Calculated properties

r2SCAN+rVV10 predicts that CuSn$_3$O$_4$ in #99 ((001) biaxial strain, ε = +2%) has a cell parameter a of 3.873 angstrom, a c of 17.59 angstrom, a ρ of 6.085 g/cm3, an average nearest-neighbor distance of 2.134 angstrom, a shortest Cu–neighbor distance in the first coordination shell of 1.958 angstrom and a largest Cu–ligand distance in the first coordination shell of 1.967 angstrom.

r2SCAN meta-GGA predicts that BaLu2O4 in Fd-3m has a theoretical energy gap of 3.37 eV.

PET-OMAD-S (machine-learned potential) predicts that Ta$_2$NbSiC$_4$ in #156 has a frequency of the lowest Γ-point optical mode (negative values denote imaginary frequencies) of 69.11 cm⁻¹.

DFT (PBEsol) predicts that Li$_2$Lu$_2$Pd$_2$PbSi in #160 has a bulk modulus B$_0$ of 97 GPa.